Within PBEsol+D3, triclinic Se5S4 (P1, no. 1) (remark: doubtful: it includes the strain energy of another functional's geometry) is found to have an enthalpy of mixing ΔH_mix with respect to pure P3121 selenium and P3121 sulfur of 62.03 meV per atom.

Within PET-OMat-S+D3(BJ) (machine-learned potential), Sn_Ga (next to 1 Ga and 3 Se) in trigonal InGa3Te2Se2 (P3m1, no. 156) (1 out of 12) is found to have an energy of substitution of 0.7 eV.

Within revPBE+D3(BJ), a 2D slab of rhombohedral InGaS2 (R3m, no. 160) (1-layer) (remark: doubtful) is found to have an IP of 6.3 eV.

Within LDA, S_W^{0} in trigonal WMoS4 (P-3m1, no. 164) (48-atom simulation cell, with respect to the elemental phases) (remark: doubtful: it includes the strain energy of another functional's geometry) is found to have a defect formation enthalpy ΔHf of 5.6 eV.

Within revTPSS, a (11-20) film of LaCuO2 (about 8 Å thick) is found to have a CBM depth below vacuum of 1.4 eV.

The (100) facet of monoclinic aluminium tantalate (AlTaO4) (C2/m, no. 12) (17.4 Å slab) was studied in PBE (remark: doubtful: it includes the strain energy of another functional's geometry), where its E_surf equals 1.5 J m-2.

monoclinic MgCd2TeS2 (Cc, no. 9) was studied in PET-MAD-S 1.6 (machine-learned potential), where its isotropic shear modulus μ (Hill approximation) equals 16.59 GPa, its Hill-averaged Young's modulus equals 44.85 GPa, its frequency of the highest optical mode at Γ in the computed cell equals 328.7 1/cm, its E_mix (ref. MgCd2S3 and MgCd2Te3, both Imm2) equals 20.32 meV per atom, its νH equals 0.351 and its polycrystalline P-wave velocity equals 4.030 km s⁻¹.

Within PBE, the (010) facet of orthorhombic In2GaP2As (Imm2, no. 44) (6.1 Å slab) is found to have a CBM depth below vacuum of 4.5 eV.

Within revTPSS, Al_i^{0} in orthorhombic Al4PAs3 (Amm2, no. 38) (periodic cell with 64 atoms) is found to have a theoretical largest energy gap near the Fermi level of 0.563 eV and a theoretical E_LUMO − E_HOMO of 0.000 eV.

Within r2SCAN, the (100) surface of TlSe-type TlInS2 (I4/mcm) (3.9 Å film) is found to have an E_surf of 0.2 J m-2.

Within PBE, the (10-10) facet of hexagonal diamond (carbon) (hydrogen-terminated film, 4.4 Å thick) is found to have a nucleus-to-nucleus film thickness excluding hydrogen atoms of 2.851 angstrom and a minimum pair distance r_min (H atoms omitted) of 1.533 angstrom.

The (100) facet of tetragonal YPd2Sb2 (P4/nmm, no. 129) (6.7 Å slab) was studied in r2SCAN+rVV10 (remark: doubtful: it includes the strain energy of another functional's geometry), where its E_surf equals 0.9 J m-2.

Within PET-MAD-S 1.6 (machine-learned potential), Sb_i^{0} in rhombohedral GeBiSbTe4 (R3m, no. 160) (28-atom simulation cell, with respect to the elemental phases) (remark: doubtful: it includes the strain energy of another functional's geometry) is found to have a defect formation enthalpy ΔHf of 2.1 eV.

Within PBEsol, the (10-10) surface of hcp Hf (P63/mmc) (5.5 Å film) is found to have a density of states within about 0.2 eV of the Fermi energy of 1.493 states/eV per atom.

Within PBE, W3Ge2Si4 (C2/m) is found to have a density of states within about 0.4 eV of the Fermi energy of 0.164 states/eV per atom.

Within PBE+D3(BJ), a 2D slab of rhombohedral WSeTe (R3m, no. 160) (1-layer) is found to have a theoretical E_gap of 1.4 eV.

Within PBEsol, the (100) facet of D023 zirconium trialuminide (I4/mmm, no. 139) (10.0 Å slab) is found to have an E_vac − EF of 4.3 eV. In the lab, ZrAl3 (phase not stated) shows a work function of 3.31 eV (1400 K, approximate).

Within PBE, a sheet of YZrCl2 is found to have an a of 3.579 angstrom and a thickness excluding van der Waals radii of 6.099 angstrom.

The (11-20) surface of Al2PAs (R3m) (11.8 Å film) was studied in PBEsol, where its CBM depth below vacuum equals 4.5 eV.

Within WC, the (11-20) facet of trigonal InGaP2 (P3m1, no. 156) (10.0 Å slab) is found to have a CBM depth below vacuum of 3.9 eV.

orthorhombic RhCo (Amm2, no. 38) (with -1.2% equibiaxial strain applied parallel to (10-10)) was studied in PBEsol, where its a equals 4.088 angstrom, its length of lattice vector b equals 2.588 angstrom and its cell length c equals 4.574 angstrom.

Within PBEsol, the (10-10) facet of trigonal BaCa2F6 (P-3m1, no. 164) (14.0 Å slab) is found to have a CBM depth below vacuum of 1.1 eV.

Within LDA, the (100) facet of monoclinic IrCoGeSi (P2_1, no. 4) (18.4 Å slab) is found to have an E_vac − EF of 4.8 eV.

rhombohedral CdCuSe2 (R3m, no. 160) was studied in MACE-MPA-0 (machine-learned potential), where its isotropic shear modulus μ (Hill approximation) equals 10.57 GPa, its Hill-averaged Young's modulus equals 29.34 GPa, its elastic stiffness coefficient c11 equals 60.87 GPa, its elastic stiffness coefficient c12 equals 33.63 GPa, its elastic stiffness coefficient c13 equals 32.98 GPa and its elastic stiffness coefficient c33 equals 72.47 GPa.